Computed values

compound & symmetry & theory & result \\
\hline
In3NP2 & P3m1 & r2SCAN & G_H 34.44 GPa; modulus of elasticity (Hill average) 90.27 GPa; elastic stiffness constant C11 128.4 GPa; elastic stiffness constant C12 54.36 GPa; elastic stiffness constant C13 48.16 GPa; elastic stiffness constant C33 159.2 GPa \\
Cu2ZnGeSTe3 & Amm2, No. 38 & AM05 & density of electronic states g(E) within roughly 0.4 eV on either side of the Fermi level 0.361 states/eV per atom \\
Sn3CGe2 & P-4m2, No. 115 & PET-OMAD-S (machine-learned potential) & atomic volume 23.7 Å³ per atom \\
Sr2Mo3O8 & C2/m, No. 12 & TPSS & density of electronic states g(E) within roughly 0.4 eV on either side of the Fermi level 0.180 states/eV per atom \\